Calculated properties

crystal; symmetry; case; functional; remark; result; experiment
Al; Fm-3m, no. 225; -; PET-MAD-S 1.6 (machine-learned potential); -; "VRH shear modulus G 31.25 GPa; VRH Young's modulus 83.35 GPa; relative energy E_rel (reference: P63/mmc structure) -23.85 meV atom⁻¹; Poisson's ratio ν_H in the Hill approximation 0.334; polycrystalline longitudinal sound velocity 6.669 km s⁻¹; transverse wave speed c_T in a polycrystalline solid 3.334 km s⁻¹"; shear modulus 25 GPa, Young's modulus 68.9 GPa (wire), Poisson's ratio 0.355 (polycrystal, rolled), longitudinal speed of sound 6400 m/s (298 K), transverse speed of sound 3040 m/s (298 K, rolled)
CuZnS2; P-4m2; +2% biaxial strain in the (110) plane; r²SCAN; -; theoretical bandgap energy 0.00 eV; -
K2TaSbO6; P4/mmm; -; PBEsol; doubtful; directionally averaged hole effective mass (harmonic mean) 1.211 m_e; -
In2GaAlN4; Fmm2; -; r²SCAN; -; mean atomic volume 13.1 Å³/atom; -